Computed values

## EuH₂ in Pnma, orthorhombic
BEEF-vdW results
magnetic moment: 2.3 μB/atom

## MnAu₈Cu₂, slab cut parallel to the (110) plane, slab thickness of about 8 Å, surface indexed in the ordered cell
WC results
magnetic moment: 0.4 μB/atom